DFT results

BeMg2S4Zn (I-4, tetragonal) by r2SCAN meta-GGA → density 2.66 g/cm³, energy above competing phases 48 meV/atom, cohesive energy 3.91 eV/atom
TaCo (P4/mmm), no spin by r2SCAN meta-GGA → density 14.40 g/cm³, cohesive energy 6.32 eV/atom, states at Fermi level 0.894 per eV per atom
MnOs3Ru (P2/m, monoclinic) by r2SCAN meta-GGA → density 17.46 g/cm³, energy above competing phases 30 meV/atom, cohesive energy 6.80 eV/atom, states at Fermi level 0.69 per eV per atom
Ba2CrMnO6 (Fm-3m, cubic) by r2SCAN+U → density 6.61 g/cm³, energy above competing phases 131 meV/atom, states at Fermi level 0.24 per eV per atom
Pa2Au2In (P4/mbm) by r2SCAN meta-GGA → density 13.28 g/cm³, energy above competing phases 81 meV/atom, cohesive energy 4.74 eV/atom, states at Fermi level 0.95 per eV per atom
BaHPZn (P4/nmm, tetragonal) by r2SCAN meta-GGA → density 4.82 g/cm³, energy above competing phases 60 meV/atom, cohesive energy 3.09 eV/atom
AgS12Ti6 (C2/m, monoclinic) by r2SCAN meta-GGA → density 3.36 g/cm³, energy above competing phases -2 meV/atom, cohesive energy 4.92 eV/atom, states at Fermi level 0.36 per eV per atom
AuPS4 (P-1, triclinic) by r2SCAN+rVV10 → density 3.86 g/cm³, energy above competing phases -26 meV/atom, cohesive energy 3.46 eV/atom
FeIr2Mn (I4/mmm, tetragonal) by r2SCAN meta-GGA → density 15.15 g/cm³, cohesive energy 5.81 eV/atom, states at Fermi level 0.689 per eV per atom
Cl2Pd (Immm, orthorhombic) by DFT (PBE) → density 3.77 g/cm³, energy above competing phases 478 meV/atom, cohesive energy 2.25 eV/atom, states at Fermi level 0.83 per eV per atom; vs expt.: Cl2Pd (phase not stated): density = 4 g/cm³ (291 K), cohesive energy = 2.83 eV per atom (heats of formation)
Ba4PdH2F6 (I4/mmm) by r2SCAN meta-GGA → density 5.13 g/cm³, energy above competing phases 15 meV/atom, cohesive energy 4.77 eV/atom
Li10Zn2O7 (P-1) by r2SCAN meta-GGA → density 3.03 g/cm³, energy above competing phases 35 meV/atom, cohesive energy 3.93 eV/atom